First-principles data

MgZnO2 (Pmc2₁) with 6.25% W substitution for Zn (1.3×10²¹ cm⁻³) (ordered alloy, periodic array of neutral dopants, at the undoped r2SCAN lattice, second-lowest competing form, site symmetry 1) was studied in r2SCAN (remark: not checked against measurements), where its energy relative to the favoured configuration with site symmetry 1 equals 0.24 eV, its average first-shell distance around tungsten equals 2.025 Å, its smallest first-neighbour distance around tungsten equals 1.937 Å, its length of the longest bond between tungsten and its nearest neighbours equals 2.259 Å, its deviation of the tungsten position from the ideal site equals 0.35 Å and its total spin moment per impurity equals 2.9 μ_B.